| Compound | Space group | Method | Remark | Result |
|---|---|---|---|---|
| SrRhCuSi2 | No. 119 | r²SCAN | - | 11 component of the elastic stiffness tensor in Voigt notation 178 GPa; 12 component of the elastic stiffness tensor in Voigt notation 56.0 GPa; 13 component of the elastic stiffness tensor in Voigt notation 67.3 GPa; 33 component of the elastic stiffness tensor in Voigt notation 117 GPa; 44 component of the elastic stiffness tensor in Voigt notation 69.3 GPa; 66 component of the elastic stiffness tensor in Voigt notation 40.4 GPa |
| La3PdO6 | R-3 | r²SCAN | - | 15 component of the elastic stiffness tensor in Voigt notation 4.7 GPa |
| Ba2CeCu2S5 | No. 12 | r²SCAN | - | 44 component of the elastic stiffness tensor in Voigt notation 29.4 GPa; 55 component of the elastic stiffness tensor in Voigt notation 32.1 GPa; 66 component of the elastic stiffness tensor in Voigt notation 38.6 GPa; 15 component of the elastic stiffness tensor in Voigt notation -1.6 GPa; 25 component of the elastic stiffness tensor in Voigt notation 0.2 GPa; 35 component of the elastic stiffness tensor in Voigt notation -10.7 GPa |
| Y2Fe2C3 | No. 12 | r²SCAN | - | 11 component of the elastic stiffness tensor in Voigt notation 239 GPa; 12 component of the elastic stiffness tensor in Voigt notation 32.7 GPa; 13 component of the elastic stiffness tensor in Voigt notation 61.8 GPa; 22 component of the elastic stiffness tensor in Voigt notation 254 GPa; 23 component of the elastic stiffness tensor in Voigt notation 104 GPa; 33 component of the elastic stiffness tensor in Voigt notation 275 GPa |
| Mn3Te4 | No. 12 | r²SCAN | - | 44 component of the elastic stiffness tensor in Voigt notation 16.4 GPa; 55 component of the elastic stiffness tensor in Voigt notation 17.4 GPa; 66 component of the elastic stiffness tensor in Voigt notation 12.7 GPa; 15 component of the elastic stiffness tensor in Voigt notation -4.9 GPa; 25 component of the elastic stiffness tensor in Voigt notation 1.2 GPa; 35 component of the elastic stiffness tensor in Voigt notation -1.4 GPa |
| Zr3NiIr2In2Al | No. 38 | r²SCAN | - | 11 component of the elastic stiffness tensor in Voigt notation 158 GPa; 12 component of the elastic stiffness tensor in Voigt notation 128 GPa; 13 component of the elastic stiffness tensor in Voigt notation 140 GPa; 22 component of the elastic stiffness tensor in Voigt notation 251 GPa; 23 component of the elastic stiffness tensor in Voigt notation 96.3 GPa; 33 component of the elastic stiffness tensor in Voigt notation 248 GPa |
| CeAgP4O12 | No. 14 | r2SCAN+U | - | 46 component of the elastic stiffness tensor in Voigt notation -1.7 GPa |
| BiInS3 | Ama2 | r2SCAN+rVV10 | elastically unstable | 11 component of the elastic stiffness tensor in Voigt notation 116 GPa; 12 component of the elastic stiffness tensor in Voigt notation 21.1 GPa; 13 component of the elastic stiffness tensor in Voigt notation 28.3 GPa; 22 component of the elastic stiffness tensor in Voigt notation 36.7 GPa; 23 component of the elastic stiffness tensor in Voigt notation 8.8 GPa; 33 component of the elastic stiffness tensor in Voigt notation 78.9 GPa |
| Rb2MnS2 | No. 72 | r2SCAN+rVV10 | - | 11 component of the elastic stiffness tensor in Voigt notation 39.9 GPa; 12 component of the elastic stiffness tensor in Voigt notation 22.6 GPa; 13 component of the elastic stiffness tensor in Voigt notation 18.7 GPa; 22 component of the elastic stiffness tensor in Voigt notation 50.2 GPa; 23 component of the elastic stiffness tensor in Voigt notation 10.3 GPa; 33 component of the elastic stiffness tensor in Voigt notation 60.0 GPa |
| Mg2RuO4 | P4122 | r²SCAN | - | 11 component of the elastic stiffness tensor in Voigt notation 275 GPa; 12 component of the elastic stiffness tensor in Voigt notation 94.1 GPa; 13 component of the elastic stiffness tensor in Voigt notation 131 GPa; 33 component of the elastic stiffness tensor in Voigt notation 214 GPa; 44 component of the elastic stiffness tensor in Voigt notation 81.7 GPa; 66 component of the elastic stiffness tensor in Voigt notation 50.4 GPa |
| BaCl2·2H2O | No. 14 | r²SCAN | - | 11 component of the elastic stiffness tensor in Voigt notation 38.8 GPa; 12 component of the elastic stiffness tensor in Voigt notation 23.7 GPa; 13 component of the elastic stiffness tensor in Voigt notation 26.6 GPa; 22 component of the elastic stiffness tensor in Voigt notation 45.8 GPa; 23 component of the elastic stiffness tensor in Voigt notation 24.3 GPa; 33 component of the elastic stiffness tensor in Voigt notation 56.5 GPa |
| Ca2Zn2Si3 | No. 63 | r²SCAN | - | 44 component of the elastic stiffness tensor in Voigt notation 52.9 GPa; 55 component of the elastic stiffness tensor in Voigt notation 45.2 GPa; 66 component of the elastic stiffness tensor in Voigt notation 36.7 GPa |